Computed values

bilayer of GaSe-type Ga2SSe (S-Ga-Ga-Se from the bottom) on GaS sliding from AbbA BaaB to AbbA CbbC stacking, registry given bottom first, anions in caps, strained to a shared lattice constant a; LDA (remark: not checked against measurements); peak interlayer shear stress (out of AbbA BaaB stacking) 294 MPa